Task: estimate the r²SCAN result for TaBe8Sn3Si4As16 (space group I-4) (remark: the magnetic order is undecided).
Answer: maximum on-site magnetic moment 0.50 Bohr magnetons, saturation magnetisation μ_0M_s 0.02 T and ferromagnetic stabilization energy relative to the lowest competing magnetic order -1 meV per magnetic atom

Q: What does r²SCAN give for La<sub>6</sub>Mg<sub>6</sub>Pd<sub>6</sub>H (space group P-6, no. 174) (without spin polarization)?
A: The volumetric mass density is 6.15 g/cm3, the E<sub>coh</sub> is 3.84 eV/atom and the density of states at the Fermi level is 0.718 per eV per atom.

Q: What does r²SCAN give for Y8Al7VO24 (space group P-1) (remark: the magnetic order is undecided)?
A: The maximum on-site magnetic moment is 1.46 Bohr magnetons, the saturation magnetisation μ_0M_s is 0.06 T and the ferromagnetic stabilization energy relative to the lowest competing magnetic order is 0.0 meV per magnetic atom.

Q: What does HSE give for InB<sub>3</sub>O<sub>6</sub> (space group Ibam, no. 72)?
A: The calculated smallest direct band-gap energy E<sub>g</sub>,dir is 4.71 eV and the calculated band gap with SOC is 4.28 eV.

Task: estimate the r²SCANh result for NaCu<sub>7</sub>In<sub>8</sub>S<sub>16</sub> (space group I-4, no. 82).
Answer: volumetric mass density 4.53 g/cm3 and E<sub>compound</sub> − E<sub>competing</sub> phases 18 meV per atom

Task: estimate the r²SCAN+rVV10 result for Ca<sub>4</sub>Zr<sub>3</sub>TiO<sub>12</sub> (space group I4mm, no. 107).
Answer: ΔH<sub>f</sub> -3.48 eV/atom

Task: estimate the B3LYP result for Cu<sub>8</sub>Zn<sub>16</sub>Al<sub>7</sub>BS<sub>32</sub> (space group I-42m, no. 121).
Answer: net spin moment 0.00 μB per atom

Q: What does r²SCAN give for TmAsS (space group Pnma)?
A: The ΔH<sub>f</sub> is -1.77 eV/atom.

Q: What does r²SCAN+rVV10 give for NaTi(CO<sub>3</sub>)(PO<sub>4</sub>) (space group P2<sub>1</sub>, no. 4)?
A: The ΔH<sub>f</sub> is -2.40 eV/atom.

Task: estimate the HSE result for NaSnSbTe<sub>3</sub> (space group C2/m, no. 12).
Answer: calculated band gap E<sub>g</sub> 0.57 eV

Task: estimate the r²SCAN+rVV10 result for Rh7Te10 (space group P-1).
Answer: ΔH<sub>f</sub> -0.44 eV/atom

Q: What does r²SCAN give for Zr6CoAl2 (space group P-62m)?
A: The volumetric mass density is 6.04 g/cm3, the E<sub>compound</sub> − E<sub>competing</sub> phases is 9 meV per atom, the E<sub>coh</sub> is 5.45 eV/atom and the density of states at the Fermi level is 1.00 per eV per atom.
Measurements on it find a density of 6.08 g/cm³ (β1-K2UF6 type, X-ray density, X-ray powder diffraction).